DFT-PBEsol run on alpha-quartz GeO2, interstitial boron, in the lowest-energy configuration along its migration path (remark: not checked against measurements) finished: algebraically smallest eigenvalue of P_ij, the elastic dipole tensor, in the +1 charge state with E_F at the valence-band edge (positive if the crystal expands) = -1.9 eV, elastic dipole tensor, middle principal component, q = +1, E_F at VBM, positive if the defect expands the lattice = 1.3 eV, largest principal value of the elastic dipole tensor in charge state +1 with the Fermi level at the VBM (positive for lattice expansion) = 8.1 eV
DFT (r2SCAN) run on monoclinic HfO2 [P21/c], substitutional fluorine impurity at the oxygen site next to a substitutional silicon impurity at the hafnium site, energetically preferred configuration in each charge state (remark: not checked against measurements) finished: algebraically smallest eigenvalue of P_ij, the elastic dipole tensor, in the -1 charge state with E_F at the valence-band edge (positive if the crystal expands) = 5.1 eV, elastic dipole tensor, middle principal component, q = -1, E_F at VBM, positive if the defect expands the lattice = 10.5 eV, largest principal value of the elastic dipole tensor in charge state -1 with the Fermi level at the VBM (positive for lattice expansion) = 14.9 eV
DFT (r2SCAN) run on 4H-SiC [P63mc], substitutional boron impurity at the carbon site next to a substitutional oxygen impurity at the carbon site, energetically preferred configuration in each charge state (remark: not checked against measurements) finished: lowest eigenvalue of the elastic dipole tensor in charge state 0 (positive for lattice expansion) = 2.5 eV, intermediate principal elastic dipole component, charge 0 (sign convention: positive = expansive) = 5.0 eV, maximum eigenvalue of the elastic dipole tensor P_ij for q = 0 (positive = expansive) = 19.9 eV
DD-r2SCAN run on wurtzite AlN [P63mc], vacancy of Al, in its lowest form at each charge (remark: not checked against measurements) finished: algebraically smallest eigenvalue of P_ij, the elastic dipole tensor, in the -1 charge state with E_F at the valence-band edge (positive if the crystal expands) = -2.6 eV, elastic dipole tensor, middle principal component, q = -1, E_F at VBM, positive if the defect expands the lattice = 8.8 eV, largest principal value of the elastic dipole tensor in charge state -1 with the Fermi level at the VBM (positive for lattice expansion) = 12.2 eV
DD-r2SCAN run on quartz (SiO2) [P3221], substitutional sulfur impurity at the oxygen site, energetically preferred configuration in each charge state (remark: the supercell may bias an open shell's anisotropy; not checked against measurements) finished: algebraically smallest eigenvalue of P_ij, the elastic dipole tensor, in the +1 charge state with E_F at the valence-band edge (positive if the crystal expands) = 0.0 eV, elastic dipole tensor, middle principal component, q = +1, E_F at VBM, positive if the defect expands the lattice = 1.4 eV, largest principal value of the elastic dipole tensor in charge state +1 with the Fermi level at the VBM (positive for lattice expansion) = 7.3 eV
DFT (r2SCAN) run on β-Ga2O3 [C2/m], substitutional mercury impurity at the gallium site, energetically preferred configuration in each charge state (remark: the supercell may bias an open shell's anisotropy; not checked against measurements) finished: lowest eigenvalue of the elastic dipole tensor in charge state 0 (positive for lattice expansion) = 10.3 eV, intermediate principal elastic dipole component, charge 0 (sign convention: positive = expansive) = 12.1 eV, maximum eigenvalue of the elastic dipole tensor P_ij for q = 0 (positive = expansive) = 17.5 eV
DFT (r2SCAN) run on θ-Al2O3 [C2/m], vacancy of Al next to a vacancy of O, in its lowest form at each charge (remark: not checked against measurements) finished: algebraically smallest eigenvalue of P_ij, the elastic dipole tensor, in the -1 charge state with E_F at the valence-band edge (positive if the crystal expands) = -15.7 eV, elastic dipole tensor, middle principal component, q = -1, E_F at VBM, positive if the defect expands the lattice = -0.5 eV, largest principal value of the elastic dipole tensor in charge state -1 with the Fermi level at the VBM (positive for lattice expansion) = 6.4 eV
DFT-PBEsol run on hexagonal La2O3 [P-3m1], interstitial silicon, in the lowest-energy configuration along its migration path (remark: a rival form or path lies close; not checked against measurements) finished: lowest eigenvalue of the elastic dipole tensor in charge state 0 (positive for lattice expansion) = 15.0 eV, intermediate principal elastic dipole component, charge 0 (sign convention: positive = expansive) = 18.2 eV, maximum eigenvalue of the elastic dipole tensor P_ij for q = 0 (positive = expansive) = 24.7 eV